Relaxed structures from a DFT study of As on Ga's site at the As core of the perfect 60° dislocation in GaAs (F-43m)

They can include metastable forms and reference structures, such as a clean host or a free molecule. Learned potentials proposed many of the starting structures, and made any amorphous part.

The defect in the dipole's cell (As289Ga287, charge +1, net moment 1 μB), relaxed in r2SCAN:
576
Lattice="18.9511 -19.7375 -0.8986 22.6495 19.7375 0.508 0 0 16.0337" pbc="T T T"
As 24.817 -0.428 -0.208
As 23.01 -3.701 0.028
Ga 18.34 -2.873 0.016
Ga 25.317 -2.864 0.03
As 16.101 -3.744 0.1
As 20.656 -16.863 0.203
Ga 23.038 -16.033 0.194
As 23.195 -13.562 0.238
As 25.606 -10.265 0.246
Ga 20.927 -9.448 0.228
As 20.871 -6.986 0.171
As 27.956 -6.911 0.222
Ga 16.265 -6.189 0.224
Ga 23.177 -6.165 0.154
As 30.335 -3.429 0.2
Ga 16.129 -16.039 0.262
As 16.281 -13.586 0.317
Ga 25.554 -12.755 0.267
Ga 18.582 -12.738 0.264
As 18.624 -10.281 0.266
Ga 27.952 -9.428 0.291
Ga 30.298 -5.983 0.285
As 11.121 -0.627 0.313
Ga 14.069 -9.483 0.37
As 14.01 -7.058 0.367
Ga 11.631 -3.004 0.365
As 11.782 -10.282 0.484
Ga 32.877 -2.735 0.498
Ga 9.46 -6.347 0.578
As 7.157 -7.051 0.705
As 9.445 -3.952 0.667
As 40.429 -0.439 0.657
As 33.505 -0.317 0.736
Ga 35.916 0.443 0.69
Ga 5.167 -2.863 0.847
As 36.467 2.864 0.83
Ga 34.444 7.046 0.945
Ga 1.201 0.438 1.032
Ga 32.141 3.969 1.002
As 5.716 -0.442 1.065
Ga 8.121 0.395 1.076
As 29.905 3.109 1.14
As 32.133 6.358 1.05
As 8.834 2.781 1.165
Ga 27.564 7.073 1.237
As 27.523 9.493 1.249
Ga 29.814 10.277 1.15
Ga 11.373 3.478 1.31
As 11.322 6.021 1.28
Ga 13.659 6.94 1.349
As 13.659 9.457 1.292
Ga 22.975 10.281 1.349
Ga 25.328 13.585 1.326
Ga 25.446 3.744 1.42
As 18.411 6.161 1.425
As 25.315 6.188 1.356
Ga 20.717 6.988 1.413
As 20.671 9.447 1.381
Ga 16.005 10.28 1.359
As 23.026 12.738 1.374
As 16.063 12.766 1.361
Ga 18.424 13.56 1.397
As 25.5 16.039 1.402
As 16.265 2.849 1.503
As 23.211 2.863 1.519
Ga 18.567 3.697 1.518
As 18.62 16.023 1.455
Ga 20.994 16.863 1.455
As 14.436 -0.52 1.626
Ga 16.676 0.402 1.707
As 21.356 -0.435 1.786
As 28.271 -0.354 1.787
Ga 23.615 0.425 1.757
As 19.517 -3.711 2.041
Ga 21.793 -2.876 2.005
As 26.6 -3.651 2.078
Ga 14.922 -2.921 2.079
Ga 28.946 -2.766 2.133
Ga 30.269 0.905 2.07
Ga 19.543 -16.023 2.215
Ga 22.041 -12.733 2.241
As 22.092 -10.266 2.234
Ga 24.419 -9.444 2.237
As 17.417 -7.007 2.228
As 24.384 -6.969 2.174
Ga 19.697 -6.168 2.167
Ga 26.712 -6.13 2.201
As 17.207 -16.885 2.253
As 19.712 -13.563 2.26
Ga 15.187 -12.739 2.333
As 29.118 -10.312 2.314
Ga 17.484 -9.457 2.274
As 31.474 -6.882 2.32
As 12.734 -3.85 2.35
As 15.205 -10.305 2.353
Ga 12.861 -6.268 2.381
Ga 10.634 -9.52 2.51
Ga 33.853 -6.119 2.461
As 34.014 -3.635 2.508
As 10.603 -7.117 2.552
Ga 36.452 -2.861 2.567
Ga 6.066 -6.215 2.734
Ga 8.446 -3.095 2.736
As 36.973 -0.432 2.683
Ga 39.356 0.42 2.67
As 6.149 -3.782 2.829
Ga 32.573 0.729 2.782
Ga 35.468 3.784 2.851
As 35.544 6.206 2.923
As 2.268 -0.416 3.036
As 33.176 3.084 2.974
As 9.049 -0.73 3.07
Ga 4.641 0.436 3.062
As 5.204 2.864 3.109
Ga 30.998 7.109 3.079
As 30.964 9.511 3.13
Ga 7.644 3.635 3.162
Ga 28.763 3.9 3.163
As 7.759 6.122 3.182
As 28.72 6.307 3.222
Ga 10.138 6.898 3.262
As 24.111 9.454 3.345
Ga 12.487 10.326 3.275
Ga 26.392 10.3 3.269
As 26.419 12.737 3.314
As 12.669 2.718 3.361
As 26.599 2.914 3.428
As 14.88 6.131 3.378
As 21.883 6.16 3.422
Ga 17.21 6.973 3.415
Ga 24.162 7.006 3.364
As 17.179 9.448 3.372
Ga 19.509 10.266 3.384
As 19.569 12.731 3.398
Ga 21.897 13.564 3.387
As 22.091 16.022 3.45
Ga 24.424 16.888 3.421
Ga 13.142 0.259 3.52
As 19.766 2.861 3.547
Ga 14.993 3.65 3.459
Ga 22.041 3.705 3.509
Ga 20.141 0.415 3.749
Ga 27.042 0.499 3.739
As 17.869 -0.44 3.766
As 24.821 -0.431 3.799
As 23.011 -3.705 4.038
Ga 18.329 -2.875 4.02
Ga 25.318 -2.867 4.039
As 16.089 -3.742 4.101
As 20.645 -16.858 4.216
Ga 23.019 -16.018 4.213
As 23.188 -13.553 4.25
Ga 20.927 -9.453 4.237
As 20.87 -6.99 4.18
As 27.955 -6.915 4.229
Ga 16.262 -6.19 4.231
Ga 23.177 -6.168 4.163
As 30.334 -3.431 4.207
Ga 16.13 -16.038 4.271
As 16.279 -13.583 4.327
Ga 25.547 -12.752 4.274
Ga 18.582 -12.741 4.273
As 18.622 -10.283 4.274
As 25.604 -10.265 4.252
Ga 27.951 -9.433 4.297
Ga 30.297 -5.987 4.292
Ga 14.074 -9.504 4.369
As 14.016 -7.083 4.354
Ga 11.636 -3.04 4.376
As 11.12 -0.669 4.409
As 11.789 -10.309 4.48
Ga 32.875 -2.736 4.505
Ga 9.464 -6.393 4.59
As 7.153 -7.063 4.711
As 9.462 -4.006 4.687
As 40.428 -0.437 4.667
As 33.504 -0.316 4.743
Ga 35.916 0.446 4.697
As 36.467 2.869 4.839
Ga 5.147 -2.866 4.855
Ga 34.448 7.025 4.947
Ga 8.1 0.33 5.029
Ga 1.198 0.443 5.049
Ga 32.14 3.962 5.009
As 5.687 -0.447 5.076
As 29.905 3.102 5.147
As 32.133 6.349 5.057
As 8.808 2.737 5.172
Ga 27.562 7.067 5.244
Ga 29.811 10.265 5.157
Ga 11.334 3.45 5.309
As 11.313 6.001 5.292
As 13.655 9.447 5.301
As 27.519 9.487 5.256
Ga 25.322 13.581 5.335
Ga 25.447 3.741 5.427
As 18.402 6.151 5.433
As 25.313 6.184 5.363
Ga 13.651 6.927 5.358
Ga 20.711 6.981 5.421
As 20.665 9.442 5.388
Ga 16.002 10.274 5.368
Ga 22.97 10.277 5.356
As 23.02 12.734 5.382
As 16.061 12.761 5.369
Ga 18.423 13.558 5.406
As 25.487 16.035 5.41
As 16.245 2.836 5.507
As 23.212 2.86 5.526
Ga 18.554 3.687 5.525
As 18.62 16.022 5.465
Ga 20.995 16.864 5.468
As 14.37 -0.53 5.69
Ga 16.636 0.387 5.731
As 21.357 -0.439 5.783
As 28.271 -0.357 5.795
Ga 23.616 0.422 5.759
As 19.51 -3.713 6.046
Ga 21.788 -2.879 6.011
As 26.601 -3.654 6.086
Ga 14.939 -2.925 6.099
Ga 28.947 -2.768 6.14
Ga 30.27 0.9 6.08
Ga 19.543 -16.022 6.233
As 22.092 -10.268 6.246
Ga 24.421 -9.45 6.248
As 17.414 -7.01 6.236
As 24.385 -6.974 6.183
Ga 19.694 -6.169 6.175
Ga 26.712 -6.132 6.208
As 17.207 -16.884 6.264
As 19.712 -13.563 6.272
Ga 15.183 -12.734 6.346
Ga 22.041 -12.735 6.259
As 29.116 -10.312 6.322
Ga 17.481 -9.459 6.282
As 31.473 -6.882 6.327
As 12.78 -3.925 6.316
As 15.198 -10.299 6.37
Ga 12.879 -6.335 6.377
Ga 10.643 -9.574 6.508
As 10.621 -7.184 6.54
Ga 33.851 -6.119 6.467
As 34.011 -3.635 6.515
Ga 36.448 -2.86 6.574
Ga 6.056 -6.239 6.739
Ga 8.413 -3.165 6.723
As 36.971 -0.431 6.69
Ga 39.353 0.421 6.68
As 6.116 -3.806 6.832
Ga 32.574 0.729 6.792
Ga 35.467 3.787 6.863
As 35.541 6.21 6.939
As 33.176 3.084 6.984
As 8.883 -0.771 7.094
As 2.265 -0.414 7.051
Ga 4.633 0.45 7.076
As 5.195 2.873 7.118
Ga 30.994 7.098 7.085
As 30.961 9.497 7.136
Ga 7.629 3.641 7.157
Ga 28.762 3.893 7.17
As 7.755 6.126 7.185
As 28.716 6.299 7.229
Ga 10.134 6.898 7.267
Ga 12.486 10.325 7.282
Ga 26.386 10.292 7.276
As 26.41 12.727 7.322
As 12.644 2.726 7.394
As 26.597 2.909 7.437
As 14.874 6.123 7.389
As 21.882 6.158 7.428
Ga 17.208 6.967 7.424
Ga 24.16 7.002 7.371
As 17.177 9.443 7.381
As 24.106 9.45 7.352
Ga 19.508 10.263 7.394
As 19.569 12.729 7.407
Ga 21.898 13.563 7.398
Ga 24.429 16.888 7.437
As 19.769 2.86 7.55
Ga 14.998 3.64 7.476
Ga 22.043 3.704 7.513
As 22.094 16.021 7.462
Ga 13.187 0.318 7.664
Ga 20.156 0.415 7.746
Ga 27.04 0.495 7.746
As 17.891 -0.442 7.761
As 24.819 -0.433 7.805
As 23.01 -3.706 8.044
Ga 18.334 -2.877 8.033
Ga 25.317 -2.868 8.045
As 16.094 -3.751 8.116
As 20.652 -16.861 8.231
Ga 23.034 -16.03 8.245
Ga 20.925 -9.451 8.245
As 20.869 -6.99 8.187
As 27.955 -6.913 8.237
Ga 16.262 -6.198 8.241
Ga 23.176 -6.169 8.17
As 30.335 -3.43 8.215
As 11.044 -0.901 8.243
Ga 16.127 -16.037 8.28
As 16.278 -13.583 8.337
As 23.193 -13.561 8.266
Ga 25.554 -12.764 8.293
Ga 18.58 -12.74 8.283
As 18.621 -10.283 8.283
As 25.607 -10.272 8.264
Ga 27.95 -9.43 8.305
Ga 30.298 -5.984 8.3
Ga 11.641 -3.265 8.335
Ga 14.068 -9.494 8.392
As 14.009 -7.07 8.39
As 11.783 -10.297 8.511
Ga 32.876 -2.735 8.514
Ga 9.464 -6.517 8.572
As 9.453 -4.152 8.62
As 7.137 -7.096 8.715
As 40.423 -0.439 8.675
Ga 35.916 0.446 8.706
As 33.505 -0.316 8.753
As 36.465 2.869 8.848
Ga 5.168 -2.87 8.875
Ga 32.141 3.964 9.02
Ga 34.446 7.035 8.968
As 5.663 -0.43 9.103
Ga 1.192 0.442 9.064
Ga 8.011 0.422 9.075
As 32.132 6.353 9.069
As 8.796 2.784 9.184
As 29.904 3.106 9.158
Ga 29.798 10.239 9.164
As 11.312 6.022 9.305
Ga 27.557 7.056 9.252
As 13.656 9.453 9.308
As 27.508 9.472 9.263
Ga 25.329 13.585 9.346
Ga 11.361 3.486 9.363
Ga 25.445 3.737 9.435
As 18.411 6.159 9.441
As 25.309 6.179 9.371
Ga 13.658 6.935 9.372
Ga 20.718 6.987 9.428
As 20.671 9.447 9.397
Ga 16.003 10.277 9.376
Ga 22.976 10.281 9.366
As 23.026 12.737 9.392
As 16.06 12.763 9.376
Ga 18.421 13.558 9.413
As 25.5 16.04 9.426
As 16.268 2.847 9.516
As 23.209 2.858 9.533
Ga 18.572 3.696 9.53
As 18.614 16.022 9.47
Ga 20.987 16.863 9.474
As 14.444 -0.523 9.693
Ga 16.691 0.403 9.721
As 21.361 -0.439 9.789
As 28.27 -0.356 9.804
Ga 23.618 0.421 9.766
Ga 21.792 -2.879 10.019
As 19.515 -3.714 10.056
As 26.6 -3.652 10.094
Ga 14.922 -2.942 10.098
Ga 28.946 -2.767 10.148
Ga 30.269 0.902 10.087
Ga 19.541 -16.021 10.241
As 17.416 -7.011 10.246
As 24.385 -6.972 10.19
Ga 19.695 -6.17 10.183
Ga 26.712 -6.131 10.216
As 17.205 -16.883 10.272
As 19.711 -13.562 10.28
Ga 22.04 -12.731 10.267
As 22.092 -10.265 10.253
As 29.119 -10.299 10.33
Ga 17.482 -9.46 10.292
Ga 24.421 -9.447 10.254
As 31.475 -6.876 10.335
Ga 15.183 -12.735 10.356
As 15.2 -10.301 10.382
Ga 12.864 -6.287 10.413
As 12.736 -3.867 10.395
As 9.695 -0.842 10.384
Ga 10.638 -9.538 10.544
Ga 33.854 -6.115 10.476
As 34.014 -3.632 10.524
As 10.606 -7.137 10.591
Ga 8.584 -3.111 10.625
Ga 36.45 -2.859 10.584
Ga 6.096 -6.183 10.741
As 36.971 -0.43 10.7
Ga 39.353 0.422 10.69
As 6.236 -3.74 10.826
Ga 32.573 0.729 10.8
Ga 35.466 3.786 10.874
As 33.174 3.084 10.994
As 35.542 6.208 10.952
As 2.259 -0.419 11.062
Ga 4.634 0.424 11.135
As 5.218 2.853 11.149
Ga 30.997 7.106 11.098
As 30.962 9.507 11.149
Ga 7.661 3.63 11.215
Ga 28.762 3.899 11.181
As 7.768 6.122 11.21
As 28.718 6.305 11.239
Ga 10.142 6.918 11.287
Ga 12.49 10.335 11.291
Ga 26.402 10.311 11.284
As 26.443 12.751 11.327
As 12.707 2.746 11.397
As 26.598 2.913 11.446
As 14.893 6.148 11.398
As 21.888 6.165 11.438
Ga 17.22 6.983 11.431
Ga 24.167 7.011 11.38
As 17.184 9.456 11.389
As 24.119 9.461 11.362
Ga 19.513 10.27 11.4
As 19.569 12.734 11.414
Ga 21.896 13.563 11.404
Ga 24.416 16.885 11.442
Ga 15.022 3.669 11.479
Ga 22.047 3.71 11.523
As 22.085 16.021 11.466
Ga 13.223 0.295 11.618
As 19.773 2.865 11.561
As 17.903 -0.436 11.771
As 24.82 -0.431 11.814
Ga 20.166 0.419 11.754
Ga 27.041 0.498 11.756
Ga 18.333 -2.874 12.036
As 16.093 -3.748 12.119
As 23.011 -3.704 12.053
Ga 25.318 -2.866 12.055
As 20.651 -16.859 12.236
Ga 23.029 -16.021 12.243
As 20.871 -6.988 12.196
As 27.955 -6.91 12.247
Ga 16.264 -6.194 12.249
Ga 23.177 -6.167 12.179
As 30.334 -3.428 12.224
Ga 16.127 -16.038 12.289
As 16.279 -13.583 12.346
As 23.193 -13.554 12.271
Ga 25.552 -12.75 12.299
Ga 18.581 -12.739 12.291
As 18.623 -10.282 12.292
As 25.606 -10.263 12.271
Ga 20.927 -9.45 12.254
Ga 27.951 -9.426 12.315
Ga 30.298 -5.983 12.309
As 11.124 -0.618 12.346
Ga 14.069 -9.49 12.399
As 14.011 -7.066 12.399
Ga 11.659 -3.004 12.431
As 11.786 -10.295 12.525
Ga 32.876 -2.735 12.523
Ga 9.459 -6.335 12.605
As 7.159 -7.042 12.727
As 9.464 -3.93 12.689
As 40.426 -0.435 12.686
Ga 35.915 0.445 12.716
Ga 5.116 -2.903 12.845
As 33.504 -0.316 12.762
As 36.465 2.867 12.858
As 8.237 0.376 12.992
Ga 32.14 3.966 13.03
Ga 34.446 7.036 12.978
As 5.701 -0.54 13.084
Ga 1.194 0.442 13.074
As 32.133 6.354 13.079
As 8.934 2.814 13.225
As 29.904 3.107 13.168
Ga 29.816 10.284 13.172
As 11.351 6.07 13.309
Ga 27.565 7.076 13.26
As 13.671 9.48 13.316
As 27.525 9.498 13.273
Ga 25.314 13.557 13.346
Ga 11.425 3.546 13.355
Ga 25.448 3.746 13.444
As 18.412 6.164 13.45
As 25.317 6.191 13.38
Ga 13.679 6.973 13.378
Ga 20.717 6.987 13.438
As 20.667 9.444 13.405
Ga 16.015 10.294 13.385
Ga 22.97 10.272 13.373
As 23.014 12.723 13.396
As 16.068 12.776 13.385
Ga 18.428 13.566 13.423
As 25.47 15.995 13.415
As 16.271 2.856 13.526
As 23.213 2.864 13.543
Ga 18.572 3.702 13.541
As 18.621 16.027 13.481
Ga 20.994 16.866 13.485
As 14.492 -0.512 13.672
Ga 16.717 0.415 13.742
As 21.362 -0.434 13.802
As 28.269 -0.354 13.814
Ga 23.62 0.426 13.776
Ga 21.791 -2.875 14.027
As 19.514 -3.71 14.063
As 26.6 -3.65 14.104
Ga 14.944 -2.922 14.113
Ga 30.268 0.904 14.1
Ga 19.541 -16.021 14.246
As 24.385 -6.97 14.2
Ga 19.696 -6.167 14.191
Ga 26.713 -6.129 14.227
Ga 28.947 -2.765 14.158
As 17.206 -16.885 14.279
As 19.713 -13.562 14.288
Ga 22.041 -12.73 14.273
As 22.093 -10.264 14.262
As 29.121 -10.298 14.34
Ga 17.483 -9.457 14.3
Ga 24.421 -9.445 14.265
As 17.417 -7.008 14.254
As 31.476 -6.874 14.345
Ga 15.184 -12.733 14.363
As 15.201 -10.297 14.389
Ga 12.867 -6.268 14.413
As 12.761 -3.85 14.4
Ga 10.633 -9.507 14.539
Ga 33.855 -6.114 14.486
As 34.014 -3.632 14.534
As 10.602 -7.099 14.581
Ga 36.45 -2.86 14.592
Ga 8.416 -3.07 14.728
As 36.971 -0.431 14.708
Ga 39.352 0.42 14.699
Ga 6.067 -6.215 14.761
As 6.129 -3.784 14.836
Ga 32.573 0.729 14.81
Ga 35.466 3.786 14.882
As 33.175 3.084 15.002
As 35.543 6.209 14.96
As 8.987 -0.677 15.09
As 2.282 -0.421 15.06
Ga 4.673 0.413 15.069
As 5.229 2.849 15.123
Ga 30.998 7.117 15.104
Ga 7.664 3.645 15.186
Ga 28.763 3.905 15.189
As 7.769 6.133 15.205
As 28.72 6.313 15.247
As 30.964 9.521 15.155
Ga 10.147 6.918 15.288
Ga 12.491 10.337 15.301
Ga 26.394 10.302 15.296
As 26.42 12.736 15.337
As 12.705 2.747 15.392
As 14.893 6.147 15.404
As 21.886 6.164 15.447
Ga 17.22 6.983 15.442
Ga 24.165 7.008 15.389
As 17.185 9.457 15.398
As 24.113 9.455 15.37
Ga 19.514 10.271 15.411
As 19.573 12.735 15.423
Ga 21.901 13.565 15.413
Ga 24.436 16.885 15.443
Ga 13.184 0.288 15.539
As 26.599 2.917 15.455
Ga 15.02 3.667 15.494
Ga 22.046 3.71 15.533
As 22.099 16.022 15.475
As 19.772 2.866 15.571
As 17.909 -0.435 15.79
Ga 20.169 0.421 15.772
Ga 27.039 0.501 15.765
